First-principles data

crystal; space group; system; method; remark; result
zinc-blende InP; F-43m; Re on In's site, in its lowest form at each charge; DFT (r2SCAN); -; elastic dipole P at charge +2, Fermi level at the valence band maximum, with P_ij = P δ_ij (positive for expansion of the host) -2.9 eV
cubic gallium phosphide; -; chromium interstitial defect (Cr_{i}), at the energy minimum of the migration path; DFT (r2SCAN); not checked against measurements; elastic dipole P at charge +1, Fermi level at the valence band maximum, with P_ij = P δ_ij (positive for expansion of the host) 6.8 eV
ZnTe; F-43m; Ge on Zn's site, in its lowest form at each charge; DFT (r2SCAN); not checked against measurements; elastic dipole P at charge +1, Fermi level at the valence band maximum, with P_ij = P δ_ij (positive for expansion of the host) 4.7 eV
zinc-blende aluminum arsenide; -; zinc at the aluminum position (Zn_{Al}), lowest-energy configuration for each charge state; hybrid DFT (HSE06); not checked against measurements; elastic dipole P at charge -1, Fermi level at the valence band maximum, with P_ij = P δ_ij (positive for expansion of the host) 0.4 eV
3C-silicon carbide; F-43m; manganese interstitial defect (Mn_{i}), at the energy minimum of the migration path; DFT (PBEsol); not checked against measurements; elastic dipole P at charge +1, Fermi level at the valence band maximum, with P_ij = P δ_ij (positive for expansion of the host) 10.2 eV